Computed values

Pca2_1 HfO$_2$ (011) slab in vacuum (12 cation layers), polarized along c, with OH⁻ and H⁺ bound to the positive and negative surfaces respectively, each at a coverage of 1 per 37 Å² by PBEsol on r2SCAN+rVV10 geometries (remark: not checked against measurements; the bare film is only metastable) → energy change from the bare film (per pair of charges put on the faces, taking up H2O, negative if favorable) -3.556 eV
low-quartz SiO$_2$ (0001) surface capped with F at 9.7 atoms per nm², etch step (*O)SiF3 + CH3F(g) → *OCH3 + SiF4(g) (CH3F breaking the last Si-O back bond; once the site has reacted with 1 HF), periodic slab with a lateral area of 1.44 nm² by rev-vdW-DF2//r2SCAN+rVV10 (remark: not checked against measurements; other bonds change too) → reaction energy (from the separated reactants to the separated products) -0.23 eV, reaction energy (from the separated reactants to the adsorbed products, before desorption) -0.38 eV, desorption energy of the gaseous product 0.15 eV